At the MS0 level, Bi2CaF8 [I4/mmm] (remark: doubtful: it includes the strain energy of another functional's geometry) shows an E_form of -2.7 eV per atom.
At the DFT-r2SCAN level, Ga4BP4Sb [R3m] shows an a-axis lattice constant of 3.832 Å, a lattice constant c of 47.40 Å, a ρ of 4.425 g/cm^3, a mean NN distance of 2.324 Å and a minimum distance between any two atoms of 2.273 Å.
According to r2SCAN+D3(BJ), a freestanding sheet of HSe2Ta [R3m] (3 layers) has a cleavage energy of 0.4 J/m².
At the DFT-r2SCAN level, Zn substituting for In in Mg2In3GaO8 [R-3m] (1 in 12) shows a total spin moment per cell of 1 μB and a maximum local spin moment of 0.124 μB.